First-principles data

compound, symmetry, system, method, result
tetragonal NbWRu6Si4, I4/mmm, at 6 GPa, HISS, density of states within about 0.4 eV of the Fermi energy 0.315 states/eV per atom
orthorhombic MgVO3, Cmcm, "-3% uniaxial strain along [001], other dimensions held", DFT (r2SCAN), calculated energy gap 1.8 eV
tetragonal Ba2CaGaO, P4/mmm, -, AM05, cell volume per atom 28 A^3/atom
monoclinic MgRuO4, P2/c, -, DFT (r2SCAN), enthalpy of formation -1.6 eV per atom